Calculated properties

| crystal | symmetry | functional | result |
|---|---|---|---|
| LiRh(CO$_3$)$_2$ | R$\bar{3}$, #148 | r2SCAN meta-GGA | m$_e$* 4.10 m0 |
| Sr$_2$H$_2$Po | I4/mmm, #139 | r2SCAN shifted to the HSE06 gap with spin–orbit coupling | zero-frequency electronic refractive index 2.43; electronic contribution to the dielectric constant 5.90; real refractive index (589 nm) 2.79; long-wavelength Δn 0.033; Δn at 589 nm 0.259; lowest photon energy with direct absorption coefficient α$_{dir}$ ≥ 1 μm⁻¹ 1.99 eV |